Calculated properties

compound & symmetry & case & method & remark & result & expt. \\
\hline
AlTaP₂Cl₂ & P2/m, no. 10 & - & DFT (PBE) & doubtful & density of states within about 0.2 eV of the Fermi energy 0.498 states/eV per atom & - \\
ZnIn2Te4 & I-4 & -1% biaxial strain in the (001) plane & DFT-LDA & - & volume 31.4 A^3/atom & - \\
Ba2SrIrO6 & Fm-3m & -3% uniaxial strain along [001] & DFT (PBE) & not the ground state & magnetization M 0.23 Bohr magnetons per atom & - \\
ordered Si₀.₅Ge₂.₅N₄ & Pm, no. 6 & +2.4% [010] uniaxial strain, lateral dimensions fixed & DFT (PBE) & - & nearest-neighbor distance averaged over all atoms 1.832 Å; smallest first-neighbour distance of nitrogen 1.752 Å; maximum distance from N to its first-shell neighbors 1.893 Å & - \\
lithium metasilicate & Cmc2₁, no. 36 & biaxially strained by -3.6% in the (001) plane & DFT (r2SCAN) & - & hole effective mass (harmonic mean over directions) 2.928 m₀; elastic strain energy 15.95 meV atom⁻¹; half-trace of the in-plane stress tensor (compression negative) -7.122 GPa & - \\
Cr₃Ru₃P₂ & Pm, no. 6 & - & DFT (PBE) & - & density of states within about 0.2 eV of the Fermi energy 0.871 states/eV per atom & - \\
HfSnO₂ & P321, no. 150 & - & LAK & - & calculated energy band gap 0.00 eV & - \\
MgPb₂S₃ & Pmn2₁, no. 31 & - & HSE06@PBE & - & calculated energy band gap 1.38 eV & - \\
indium monosulfide & P6₃/mmc, no. 194 & wurtzite-type initial configuration & rev-vdW-DF2 & doubtful: it includes the strain energy of another functional's geometry & formation energy -0.41 eV atom⁻¹ & InS (Pnnm): formation enthalpy -138.1 kJ/mol (298.15 K) \\
ordered Hf₀.₂₅Zr₀.₇₅Se₂ & P3̄m1, no. 164 & - & r2SCAN+rVV10 & without LO-TO splitting & highest optical phonon frequency at Γ 260 cm⁻¹ & - \\
TiVGe2Si2 & F222 & -1.6% uniaxial strain along [100] & DFT (PBE) & - & a-axis length 4.750 Å; unit cell dimension b 8.358 Å; unit-cell parameter c 8.632 Å; density 5.818 g cm⁻³; nearest-neighbor distance averaged over all atoms 2.552 Å; smallest first-neighbour distance of silicon 2.543 Å & - \\
NaHgHBr2 & Pmmm & at 5 GPa & SCAN & - & calculated energy band gap 0.00 eV & - \\